Calculated properties

At the r²SCAN level, orthorhombic Os₂W₁₂Nb₂Ta₂Hf in Cmmm, orthorhombic shows an E_form of -0.17 eV atom⁻¹.
At the r2SCAN+rVV10 level, orthorhombic In₄MgON₄ in Pmc2₁, orthorhombic shows an E_form of -0.66 eV atom⁻¹.
At the r²SCAN level, monoclinic W₂MgY₄O₁₂ in C2/m, monoclinic shows an E_form of -3.22 eV atom⁻¹.
At the r²SCAN level, Hf35TlSn3GeC28Sb10 in R3 shows an E_form of -0.88 eV atom⁻¹.
According to r²SCAN, TaNb2Au2C2 in R-3m has an E_form of -0.48 eV atom⁻¹.
According to r²SCAN, hexagonal Ta₂ScN₃ in P6₃/mmc, hexagonal has an E_form of -1.69 eV atom⁻¹.
According to HSE06, LaBN2 in R-3c has an E_form of -1.44 eV atom⁻¹.
At the r²SCAN level, tetragonal TaHf₂N₃ in I4/mmm, tetragonal shows an E_form of -1.61 eV atom⁻¹.